DFT results

Within PET-OMAD-S (machine-learned potential), Nb2W3Mo6 (#12) (remark: without LO-TO splitting) is found to have a highest optical phonon frequency at Γ of 247 cm^-1.
Within r2SCAN+D3(BJ), Ga7N4P3 (#160) (remark: doubtful: it includes the strain energy of another functional's geometry) is found to have an E_form of -0.35 eV per atom.